Simulation summary

Task: estimate the DFT-PBEsol result for a slab model of the (110) surface of ScNi (~9 Å thick, outermost Ni replaced by Pt).
Answer: E_vac − EF 3.68 eV

Q: What does DFT-PBEsol give for the (11-20) rhombohedral Zr2Nb2C3 surface (R-3m, No. 166) (thickness t = 6.4 Å)?
A: The E_vac − EF is 3.34 eV.

Task: estimate the DFT-HSE06 result for the (100) tetragonal trititanium aluminide surface (I4/mmm, No. 139) (thickness t = 7.9 Å).
Answer: E_vac − EF 3.90 eV

Q: What does DFT-PBEsol give for the (10-10) hexagonal V2GaC surface (P63/mmc, No. 194) (thickness t = 12.6 Å)?
A: The E_vac − EF is 3.99 eV.

Q: What does HSE12s+SOC give for the (110) surface of Ta3Ru2Al (P4/mmm) (4.2 Å film)?
A: The E_vac − EF is 4.40 eV.

Q: What does r2SCAN+rVV10 give for the (10-10) hexagonal Ni6Zn2Ge surface (P-62m, No. 189) (thickness t = 17.6 Å)?
A: The E_vac − EF is 4.92 eV.

Q: What does AM05 give for the (100) surface of Ge2Si2C (Imm2) (7.1 Å film) (remark: doubtful: the cells may differ in a second way, such as a distortion that only some of them made, so their differences needn't come from the stated change)?
A: The E_vac − EF is 4.28 eV.

Task: estimate the DFT-r2SCAN result for a (110) film of Pd2Au8Ag (about 8 Å thick (on the ordered crystal's own axes), with Ni for the outermost Au) (remark: doubtful).
Answer: E_vac − EF 4.83 eV

Q: What does DFT-PBEsol give for the (100) tetragonal Ta2Mo surface (P4/nmm, No. 129) (thickness t = 8.0 Å)?
A: The E_vac − EF is 3.92 eV.

Task: estimate the DFT-HSE06 result for a (010) film of Hf2Co2Zn (about 10 Å thick (on the ordered crystal's own axes), with Fe for the outermost Co) (remark: doubtful).
Answer: E_vac − EF 4.06 eV

Task: estimate the DFT-HSE06 result for the (010) orthorhombic Mo3CoNi2Si3 surface (Imm2, No. 44) (thickness t = 6.1 Å).
Answer: E_vac − EF 4.76 eV

Q: What does r2SCAN+rVV10 give for the (110) tetragonal ScZr5Ru4 surface (P4/mmm, No. 123) (thickness t = 9.2 Å)?
A: The E_vac − EF is 4.07 eV.

Q: What does DFT-HSE06 give for the (110) surface of ZrNb2Mo (P4/mmm) (4.6 Å film)?
A: The E_vac − EF is 4.29 eV.

Q: What does DFT-r2SCAN give for the (100) orthorhombic Sr2Ni3 surface (Immm, No. 71) (thickness t = 8.4 Å)?
A: The E_vac − EF is 2.70 eV.

Task: estimate the DFT-PBEsol result for the (110) tetragonal La4Ag3Cu surface (P4/mmm, No. 123) (thickness t = 13.1 Å).
Answer: E_vac − EF 2.88 eV

Task: estimate the HSEsol result for the (11-20) hexagonal LaRhGe surface (P63/mmc, No. 194) (thickness t = 4.2 Å).
Answer: E_vac − EF 3.84 eV

Task: estimate the DFT-PBEsol result for the (110) cubic HfCoNiIn surface (F-43m, No. 216) (thickness t = 6.6 Å).
Answer: E_vac − EF 4.37 eV

Task: estimate the DFT-PBEsol result for the (110) tetragonal CaPb surface (P4/mmm, No. 123) (thickness t = 20.1 Å).
Answer: E_vac − EF 3.10 eV

Task: estimate the vdW-DF result for the (010) monoclinic IrNi5 surface (Cm, No. 8) (thickness t = 7.6 Å).
Answer: E_vac − EF 4.37 eV

Task: estimate the DFT-r2SCAN result for the (11-20) rhombohedral Co3NiAl3 surface (R3m, No. 160) (thickness t = 5.3 Å) (remark: doubtful).
Answer: E_vac − EF 4.24 eV

Task: estimate the DFT-HSE06 result for the (100) monoclinic Hf2CuGe surface (P21/m, No. 11) (thickness t = 9.9 Å).
Answer: E_vac − EF 3.42 eV

Task: estimate the DFT-PBEsol result for the (11-20) hexagonal PtNi2Cu3 surface (P-6m2, No. 187) (thickness t = 6.4 Å).
Answer: E_vac − EF 4.79 eV

Q: What does DFT-r2SCAN give for the (10-10) surface of V5Cr (P63/mmc) (8.5 Å film)?
A: The E_vac − EF is 4.30 eV.

Task: estimate the DFT-PBEsol result for the (10-10) hexagonal Pd2AgZn6 surface (P-62m, No. 189) (thickness t = 12.8 Å).
Answer: E_vac − EF 4.68 eV